a-Si3N4 with an areal density of 4.3 per nm² for NH2 and 4.3 per nm² for NH, reaction N-H* + HfCl4 → N-HfCl3* + HCl at a full inhibitor layer of CF3COOH (bound by CF3COOH + NH2* → C2O2F3* + NH3; 3.4 per nm²), less one molecule per cell,, 1.16 nm² cell, gas at 10 Pa; transition-state theory on r²SCAN+rVV10 (remark: not checked against measurements; its edge-sharing tetrahedra may be unusually reactive; one patch of a glass that a learned potential made; the slab has a lower form; with estimated vibrations); log10 of the rate constant of desorption of the gaseous product in s⁻¹ (250 °C): 12.5; log10 of the reaction probability per collision (250 °C): -3.5
amorphous TiO2 with 4.1×10¹⁴ OH/cm², reaction O-[C3H9Si]* + HfCl4 → O-HfCl3* + [C3H9Si]Cl at a full inhibitor layer of (dimethylamino)trimethylsilane (bound by SiMe3(NMe2) + H* → SiC3H9* + C2H7N; 3.4 per nm²), 1.46 nm² cell, gas at 10 Pa; transition-state theory on optB88-vdW//r²SCAN+rVV10 (remark: not checked against measurements; includes a rearrangement of the surface; one patch of a glass that a learned potential made; with estimated vibrations); log10 of the rate constant of desorption of the gaseous product in s⁻¹ (250 °C): 12.7
amorphous HfO2 with 6.7×10¹⁴ OH/cm², reaction Ru(dmbd)(CO)3 → Ru(dmbd)(CO)2* + CO (Ru(dmbd)(CO)3 = tricarbonyl(2,3-dimethylbutadiene)ruthenium), 1.19 nm² cell, gas at 10 Pa; transition-state theory on optB88-vdW//r²SCAN+rVV10 (remark: not checked against measurements; one patch of a glass that a learned potential made; other bonds change too); log10 of the rate constant of desorption of the gaseous product in s⁻¹ (250 °C): 12.9
methyl-functionalized amorphous SiO2 (model of SiOCH) with 2.8 Si-CH3/nm² and 1.4 OH/nm², reaction C3H9Si* + H2 → C3H10Si + H* at a full inhibitor layer of hexamethyldisilazane (bound by SiMe3(NHSiMe3) + H* → SiC3H9* + SiC3H11N; 0.7 per nm²), 1.45 nm² cell, gas at 10 Pa; transition-state theory on r²SCAN+rVV10 (remark: this method missed its lab check on layers' densities and losses; one patch of a glass that a learned potential made; the slab may have a lower form); log10 of the rate constant of desorption of the gaseous product in s⁻¹ (250 °C): 12.4; log10 of the reaction probability per collision (250 °C): -27.5
amorphous Al2O3 with 7.2×10¹⁴ OH/cm², reaction C4H4N* + H* → pyrrole at a full inhibitor layer of pyrrole (bound by pyrrole + OH* → C4H4N* + H2O; 2.7 per nm²), 1.11 nm² cell; transition-state theory on r²SCAN+rVV10 (remark: this method missed its lab check on layers' densities and losses; one patch of a glass that a learned potential made; the slab has a lower form); log10 of the rate constant of desorption of the gaseous product in s⁻¹ (250 °C): 10.9
m-ZrO2(-111) hydroxylated with 4.5 bridging OH nm⁻², reaction Ru(tmm)(CO)3 → Ru(tmm)(CO)2* + CO (Ru(tmm)(CO)3 = tricarbonyl(trimethylenemethane)ruthenium) at a full inhibitor layer of acetic acid (bound by AcOH + OH* → C2H3O2* + H2O; 4.5 per nm²), less one molecule per cell,, 1.33 nm² cell, gas at 10 Pa; transition-state theory on ωB97M-V//r²SCAN+rVV10 (remark: not checked against measurements; with estimated vibrations); log10 of the rate constant of desorption of the gaseous product in s⁻¹ (250 °C): 13.0